HSE06 hybrid DFT gives CuNb2O6 in P-1 a largest sphere-integrated Cu moment magnitude of 0.76 μB.
r2SCAN meta-GGA gives Dy2Ir3Ge5 in Ibam a dysprosium 5d density of states at the Fermi energy per eV per dysprosium atom of 0.40, an iridium 5d density of states at the Fermi energy per eV per iridium atom of 0.34, a germanium 4s density of states at the Fermi energy per eV per germanium atom of 0.033 and a germanium 4p density of states at the Fermi energy per eV per germanium atom of 0.23.
r2SCAN meta-GGA gives ZrCoPdZn in F-43m a zirconium 4d density of states at the Fermi energy per eV per zirconium atom of 0.65, a cobalt 3d density of states at the Fermi energy per eV per cobalt atom of 0.24, a palladium 4d density of states at the Fermi energy per eV per palladium atom of 0.15 and a zinc 3d density of states at the Fermi energy per eV per zinc atom of 0.009.
r²SCAN+rVV10 predicts that S8 Ti1 Tl3 U3 in R3̄m, rhombohedral has a magnetic moment of 0.60 μB per atom.